Simulation summary

short-circuited Cr(001)/PbTiO3(001)/Cr(001) capacitor with a tetragonal P4mm film, 16 cation planes thick, ending in TiO2 below and PbO above, bcc Cr strained to fit the film, abrupt single-domain model, polarized toward the top interface, planes counted from the interface that the polarization points away from / r²SCAN+rVV10 (remark: not checked against measurements) / out-of-plane polar cation-anion offset in cation plane 1: 0.33 Å / out-of-plane polar cation-anion offset in cation plane 2: 0.42 Å / out-of-plane polar cation-anion offset in cation plane 3: 0.31 Å / out-of-plane polar cation-anion offset in cation plane 4: 0.43 Å / out-of-plane polar cation-anion offset in cation plane 5: 0.32 Å / out-of-plane polar cation-anion offset in cation plane 6: 0.43 Å
a shorted capacitor of polar (Pca21) ZrO2 (001) between Ti-ended TiN(111) electrodes, 8 cation planes thick, rock-salt TiN strained to fit the film, abrupt single-domain model, polarization counted from cubic fluorite, with 1/2 O added and 1/2 H added for each outermost cation at its top interface, polarized away from the top interface, planes counted from the interface that the polarization points away from / r²SCAN+rVV10 (remark: not checked against measurements) / out-of-plane polar cation-anion offset in cation plane 1: 0.24 Å / out-of-plane polar cation-anion offset in cation plane 2: 0.24 Å / out-of-plane polar cation-anion offset in cation plane 3: 0.26 Å / out-of-plane polar cation-anion offset in cation plane 4: 0.26 Å / out-of-plane polar cation-anion offset in cation plane 5: 0.26 Å / out-of-plane polar cation-anion offset in cation plane 6: 0.25 Å
metal-ferroelectric-metal stack of (111)-oriented Pca2_1 Hf0.5Zr0.5O2 and Ir(111) electrodes at zero bias, 6 cation planes thick, ordered alloy, fcc Ir strained to fit the film, abrupt single-domain model, polarization counted from cubic fluorite, polarized from bottom to top, with one O vacancy just above cation plane 5 from the bottom (by its place in the cubic fluorite), on a site that is threefold in the bulk, one per 45 Å², neutral cell, planes counted from the interface that the polarization points away from / r²SCAN+rVV10 (remark: not checked against measurements; the vacancy moved to another sort of site, and these values are for that one) / out-of-plane polar cation-anion offset in cation plane 1: 0.13 Å / out-of-plane polar cation-anion offset in cation plane 2: 0.18 Å / out-of-plane polar cation-anion offset in cation plane 3: 0.18 Å / out-of-plane polar cation-anion offset in cation plane 4: 0.18 Å / out-of-plane polar cation-anion offset in cation plane 5: 0.17 Å / out-of-plane polar cation-anion offset in cation plane 6: 0.32 Å
wurtzite AlN(0001) slab between two CoAl(110) contacts held at equal potential, 8 cation planes thick, CsCl-type CoAl strained to fit the film, abrupt single-domain model, polarized from bottom to top, with one N vacancy in the outermost layer at the top interface, one per 42 Å², neutral cell, planes counted from the interface that the polarization points away from / r²SCAN+rVV10 (remark: not checked against measurements) / out-of-plane polar cation-anion offset in cation plane 1: 0.58 Å / out-of-plane polar cation-anion offset in cation plane 2: 0.59 Å / out-of-plane polar cation-anion offset in cation plane 3: 0.59 Å / out-of-plane polar cation-anion offset in cation plane 4: 0.59 Å / out-of-plane polar cation-anion offset in cation plane 5: 0.59 Å / out-of-plane polar cation-anion offset in cation plane 6: 0.59 Å
short-circuited Pt(111)/wurtzite Al0.67Sc0.33N(0001)/Pt(111) capacitor, 8 cation planes thick, ordered alloy with zigzag chains of the rarer cation, fcc Pt strained to fit the film, abrupt single-domain model, polarized from bottom to top, with one added H atom in the layer of cation plane 6 from the bottom, one per 55 Å², neutral cell, planes counted from the interface that the polarization points away from / r²SCAN+rVV10 (remark: not checked against measurements) / out-of-plane polar cation-anion offset in cation plane 1: 0.41 Å / out-of-plane polar cation-anion offset in cation plane 2: 0.48 Å / out-of-plane polar cation-anion offset in cation plane 3: 0.48 Å / out-of-plane polar cation-anion offset in cation plane 4: 0.47 Å / out-of-plane polar cation-anion offset in cation plane 5: 0.47 Å / out-of-plane polar cation-anion offset in cation plane 6: 0.56 Å
a shorted capacitor of tetragonal (P4mm) PbZr0.5Ti0.5O3 (001) between SrO-ended SrVO3(001) electrodes, 17 cation planes thick, ending in (Zr,Ti)O2, ordered alloy, cubic perovskite SrVO3 strained to fit the film, abrupt single-domain model, planes counted from the interface that the polarization points away from / r²SCAN+rVV10 (remark: not checked against measurements) / out-of-plane polar cation-anion offset in cation plane 1: 0.34 Å / out-of-plane polar cation-anion offset in cation plane 2: 0.35 Å / out-of-plane polar cation-anion offset in cation plane 3: 0.29 Å / out-of-plane polar cation-anion offset in cation plane 4: 0.37 Å / out-of-plane polar cation-anion offset in cation plane 5: 0.28 Å / out-of-plane polar cation-anion offset in cation plane 6: 0.37 Å
short-circuited Pt(111)/wurtzite AlN(0001)/Pt(111) capacitor, 8 cation planes thick, fcc Pt strained to fit the film, abrupt single-domain model, with 1 N added for each outermost cation at its top interface, polarized toward the top interface, planes counted from the interface that the polarization points away from / r²SCAN+rVV10 (remark: not checked against measurements; an electrode reconstructed) / out-of-plane polar cation-anion offset in cation plane 1: 0.49 Å / out-of-plane polar cation-anion offset in cation plane 2: 0.57 Å / out-of-plane polar cation-anion offset in cation plane 3: 0.57 Å / out-of-plane polar cation-anion offset in cation plane 4: 0.57 Å / out-of-plane polar cation-anion offset in cation plane 5: 0.57 Å / out-of-plane polar cation-anion offset in cation plane 6: 0.57 Å